Simulation summary

[CoF<sub>2</sub>(H<sub>2</sub>O)<sub>4</sub>]⁺ cation in water, octahedrally coordinated, singlet spin state / B3LYP-D4/C-PCM with 12 explicit outer waters / mean bond length ⟨Co–F⟩: 1.856 Å / average Co–OH₂ bond length: 1.921 Å / number of hydrogen bonds accepted from the solute by outer-shell water molecules: 7 / H-bond count with outer waters (solute as acceptor): 3
[CoF(OH)(H<sub>2</sub>O)<sub>4</sub>](aq), octahedral, S = 3/2 / B3LYP-D4/C-PCM with 12 explicit outer waters / mean bond length ⟨Co–F⟩: 2.096 Å / mean Co–O(hydroxido) bond length: 2.050 Å / average Co–OH₂ bond length: 2.166 Å / number of hydrogen bonds accepted from the solute by outer-shell water molecules: 8 / H-bond count with outer waters (solute as acceptor): 6
[CoF<sub>2</sub>(H<sub>2</sub>O)<sub>4</sub>](aq), octahedral, S = 3/2 / B3LYP-D4/C-PCM with 12 explicit outer waters / mean bond length ⟨Co–F⟩: 2.060 Å / average Co–OH₂ bond length: 2.159 Å / number of hydrogen bonds accepted from the solute by outer-shell water molecules: 8 / H-bond count with outer waters (solute as acceptor): 9
aqueous [CoF4(H2O)2]²⁻, octahedral, quartet / B3LYP-D4/C-PCM with 12 explicit outer waters / mean bond length ⟨Co–F⟩: 2.070 Å / average Co–OH₂ bond length: 2.186 Å / number of hydrogen bonds accepted from the solute by outer-shell water molecules: 4 / H-bond count with outer waters (solute as acceptor): 10